crystal; symmetry; system; method; remark; result
IrMoZrHf(1 1 0) slab; F-43m, #216; film 9.2 angstroms in thickness; r²SCAN+SOC; -; density of states N(E) averaged over approximately EF ± 0.2 eV 0.965 states/eV per atom
YB6; Pm-3m, #221; Br_{B}, sublattice concentration 1/24; DFT (PBEsol); -; substitution energy E_sub 5.49 eV
Zr3HfLi2N6; Cm, #8; -; r2SCAN meta-GGA; doubtful; hole effective mass (harmonic mean over directions) 0.800 m_0
NbHfLaN3; P2_1/m, #11; neutral Vac_{Nb}, 24-atom supercell, elemental reference states; HSE06 hybrid DFT; doubtful: it includes the strain energy of another functional's geometry; defect formation enthalpy ΔHf 3.05 eV
ZrPbSc2O6; R3, #146; neutral Vac_{Zr}, 70-atom supercell; HSE06 hybrid DFT; -; "theoretical width of the largest electronic gap close to EF 2.209 eV; theoretical E_LUMO − E_HOMO 2.209 eV"
In4SbTe3(1 0 0) slab; I4/mmm, #139; film 6.1 angstroms in thickness; DFT-LDA; -; density of states N(E) averaged over approximately EF ± 0.2 eV 0.294 states/eV per atom
ZnSr4; I4/mmm, #139; neutral O_{i}, 25-atom supercell; r2SCAN meta-GGA; -; maximum atomic displacement in the host lattice 0.261 Å
Zr3CN2; P-6m2; P substituting for N (site 1 of 2), 1 in 12; DFT (PBEsol); -; substitution energy E_sub 2.86 eV
RhCo2PdO6; R3, #146; -; r2SCAN meta-GGA; -; mean atomic volume 10.0 Å³/atom
ZnRh; -; film with its surfaces parallel to the (110) planes, thickness ≈ 10 Å, Ni substituted for the outermost Rh; DFT-LDA; -; theoretical energy band gap 0.00 eV
Sr2AlGeAs; P21/m; (010) surface, 12.8 Å film; optB88-vdW; -; IP 3.41 eV
α-WO3; P4/ncc, #130; In_{W}, sublattice concentration 1/8; optPBE-vdW; -; substitution energy E_sub 8.90 eV
HgZn3Se4; P3m1; (11-20) surface, 10.1 Å film; r2SCAN meta-GGA; -; IP 5.75 eV
Zn2Mg2Se3Te(0 1 0) slab; Cm, #8; film 10.4 angstroms in thickness; r²SCAN+D3(BJ); -; IP 6.02 eV
NbAuAl; I4mm; neutral Au vacancy, 27-atom cell, from the pure elements; PET-MAD-S 1.6 (machine-learned potential); -; defect formation enthalpy ΔHf 1.31 eV
ZnHf2; I4/mmm, #139; Zr_{Hf}, sublattice concentration 1/18; N12; -; density of states N(E) averaged over approximately EF ± 0.4 eV 0.737 states/eV per atom